compound  space group  case  method  remark  result
MoAlN2  P4/mmm  -  PBEsol+SOC  doubtful  density of states within about 0.2 eV of the Fermi energy 0.466 states/eV per atom; ⟨vF⟩ 5.722 10⁵ m/s
AlGaAs2  P-4m2  on the lattice of AlGaP2  PBE  -  computed band gap 1.3 eV
platinum diselenide  -  two-dimensional (2D) nanosheet, in-plane εxx = εyy = +3%  r2SCAN  -  E_strained − E_unstrained 22.19 meV atom⁻¹; mean in-plane 2D stress (positive = tensile) 2.867 N/m
rhombohedral double perovskite Ba2BiTaO6  -  biaxially strained by +0.8% in the (10-10) plane  PBEsol  doubtful: the cells may differ in a second way, such as a distortion that only some of them made, so their differences needn't come from the stated change  V/N 16 Å³ per atom